{"formula": "SiH2(NHtBu)2 adsorbed on α-cristobalite SiO2(101) with 2.4 OSiMe3 and 2.4 OH per nm²", "case": "coverage 0.61 per nm², intact", "xc": "HSE06-D3//r2SCAN+rVV10", "remark": "not checked against measurements; distant slab atoms move, so it may depend on the cell's size; one of several forms of this termination", "E_slab+ads − E_slab − E_ads,free [eV]": -0.61}
{"formula": "InMe3 adsorbed on Si(111), with one Cl on each top Si atom", "case": "coverage 0.87 per nm², intact", "xc": "RPBE-D3//r2SCAN+rVV10", "remark": "not checked against measurements; at best metastable, as a reacted form is lower in r2SCAN+rVV10", "E_slab+ads − E_slab − E_ads,free [eV]": -0.41}
{"formula": "WF6 adsorbed at the bare (-111) face of monoclinic HfO2", "case": "coverage 0.76 per nm², intact", "xc": "ωB97M-V//r2SCAN+rVV10", "remark": "not checked against measurements; at best metastable, as a reacted form is lower in r2SCAN+rVV10", "E_slab+ads − E_slab − E_ads,free [eV]": -2.78}
{"formula": "atomic N adsorbed on fluorinated α-Al2O3(0001), with 15.3 bridging F per nm²", "case": "coverage 0.73 per nm²", "xc": "RPBE-D3//r2SCAN+rVV10", "remark": "not checked against measurements", "E_slab+ads − E_slab − E_ads,free [eV]": -0.07, "binding energy relative to ½ N2 (negative = more stable than ½ N2) [eV]": 4.99}